First-principles data

## C12H16CaK2N12O16 (C2/m), Ba substitutional on K
r²SCAN+rVV10 with HSE06 band edges results
remark: further charges may be stable
trap level E_t − E_v (+/0): 4.73 eV
trap depth E_c − E_t (+/0): 1.47 eV

## cubic ZnO2, N substitutional on O
r²SCAN with HSE06 band edges results
trap level E_t − E_v (+/0): 0.77 eV
trap depth E_c − E_t (+/0): 3.70 eV
trap level E_t − E_v (0/-): 2.09 eV
trap depth E_c − E_t (0/-): 2.38 eV